First-principles data

According to HSE, Ca$_{3}$Al$_{2}$As$_{4}$ in C2/c (carriers: holes) has a smallest HSE06 direct gap between the top two valence bands near the band edge of 0.40 eV.